Calculations on LaCo2B2 (I4/mmm) with r2SCAN meta-GGA yield a frequency of the highest optical mode at q = 0 neglecting LO–TO splitting of 608 1/cm, a minimum optical vibrational frequency of 121 1/cm and a vibrational frequency of lanthanum moving in phase with its own copies of 98 1/cm.

With r2SCAN meta-GGA, we obtain for CdZn(CO3)2 (R-3) a computed smallest direct gap of 4.76 eV.

Calculations on Bi1 K1 O8 S2 (P-3) with r2SCAN, of the electrons alone, at long wavelengths yield an optical index n of 1.677 and a linear birefringence of 0.030.

With r2SCAN+rVV10, we obtain for C1 Lu2 Ni1 O2 (Immm) a largest site-resolved magnetic moment of 0.63 μB, a magnetic polarization J of 0.00 T and an energy gain of the FM state over the most stable alternative spin configuration of -39 meV per magnetic atom.

With r2SCAN+rVV10, we obtain for Ge2 Pb1 S3 (P2_1/c) a ρ of 5.39 g/cm3, an energy above the lowest-energy combination of other phases of 37 meV atom⁻¹ and a cohesive energy Ec of 3.83 eV per atom.

Calculations on CuGa5Ti2O12 (Pbam) with r2SCAN with independent particles and HSE06's gap yield an ion-clamped dielectric constant within the independent-particle approximation (IPA) of 4.23, a polarization anisotropy of the absorption onset of 0.05 eV, a theoretical maximum solar cell efficiency for a film 500 nm thick of 3.8 % and an abs. coeff. (589 nm) of 0.00 per μm.

With r2SCAN meta-GGA, we obtain for TlAlF4 (C2/c) an optical dielectric constant calculated with r2SCAN of 2.69.

With HSE06 hybrid DFT, we obtain for Ag1 Cu1 I2 (P-4m2) a net magnetic moment μ of 0.00 μB/atom.